Calculated properties

intermetallic Hf2Ga (I4/mmm, No. 139); N12; bulk modulus: 127 GPa
intermetallic Ta4Ni7Ir (C2/m, No. 12); GGA-PBEsol; bulk modulus: 242 GPa